nickel rhodium vanadium oxide Ni8Rh15VO32 (Cm, #8) by r2SCAN+U -> shear modulus 44 GPa, Young's modulus 122 GPa
beta-Ag2Te (P21/c) by r2SCAN+rVV10 -> shear modulus 17 GPa, Young's modulus 47 GPa
Ga2Te3 (gallium(III) telluride) (Imm2, #44) by r2SCAN+rVV10 -> shear modulus 19 GPa, Young's modulus 47 GPa
Hg2GeSiAs4 (I-4) by r2SCAN+rVV10 -> shear modulus 33 GPa, Young's modulus 84 GPa
intermetallic MgTa2Pd9 (I4/mmm, #139) by r2SCAN -> shear modulus 74 GPa, Young's modulus 197 GPa
intermetallic Au2CdBi (P4/mmm, #123) by r2SCAN -> shear modulus 11 GPa, Young's modulus 31 GPa
mercury manganese aluminum telluride Hg4MnAl2Te8 (I-4m2, #119) by r2SCAN+rVV10 -> shear modulus 15 GPa, Young's modulus 39 GPa
intermetallic ThHg2 (P63/mmc, #194) by r2SCAN -> shear modulus 38 GPa, Young's modulus 100 GPa